compound	case	method	remark	result
α-cristobalite SiO2(101) with 4.9 single silanols per nm²	N atom (in C4H11NSi; bonded to 2 C and Si; accepting an H bond from O) of the adsorbed product of the step O-SiMe2(NMe2)* + H → O-SiMe(NMe2)(CH2)* + H2 (earlier: SiMe2(NMe2)2 binds at O-H and loses NMe2 as HNMe2), coverage 0.61 per nm²	r2SCAN ΔSCF on r2SCAN+rVV10 geometries	its lab check passed, but had no case like this; the product may have lower forms	core-level N 1s binding energy (from the vacuum level of the adsorbate-free surface, calibrated to one measured line) 404.56 eV
bare β-Si3N4(0001)	N atom (in C9H24HfN3; bonded to 2 C and Hf, and to Si of the surface; N-C 1.50 to 1.51 Å, N-Hf 2.21 Å, N-surface Si 1.96 Å) of the adsorbed product of the step Hf(NEtMe)4 → Hf(NEtMe)3* + NEtMe*, coverage 0.67 per nm²	r2SCAN ΔSCF on r2SCAN+rVV10 geometries	its lab check passed, but had no case like this; the surface is metastable, as it has a lower form; the product may have lower forms	core-level N 1s binding energy (from the vacuum level of the adsorbate-free surface, calibrated to one measured line) 405.83 eV; core-level N 1s binding-energy shift (relative to the substrate's own line) 3.19 eV; initial-state part of the N 1s shift (relative to the substrate's own line) 3.14 eV; final-state (screening) part of the N 1s shift (relative to the substrate's own line) 0.05 eV
adsorbate-free Ru(0001)	N atom (in C2H5N; bonded to 2 C, and to 2 Ru of the surface) of the adsorbed product of the step NMe2* → MeN=CH2* + H* (earlier: NMe2 is adsorbed alone), θ = 0.99 nm⁻²	RPBE ΔSCF on r2SCAN+rVV10 geometries	its lab check passed, but had no case like this; the product may have lower forms	core-level N 1s binding energy (from the Fermi level, calibrated to one measured line) 398.18 eV